{"formula": "CaMg2Ga2", "sg": "C2/m", "xc": "r2SCAN meta-GGA", "atomic volume [Å³ per atom]": 23.4}